Simulation summary

With PBEsol on HSE06 geometries, we obtain for a pair made of N at an interstitial site and N at an interstitial site in monoclinic HfO2 (P21/c, no. 14) (charge +1, spin 1/2, about C1 symmetry, nucleus: Hf with 7 O at 2.05 to 2.36 Å and 1 N at 2.31 Å, 3.35 Å from the atom with the most spin) (remark: this charge is never the stable one; the isotropic part lacks core polarization) an isotropic ¹⁷⁷Hf hyperfine coupling a of 13.7 MHz and an axial ¹⁷⁷Hf hyperfine coupling b (A∥ = a + 2b) of 1.08 MHz.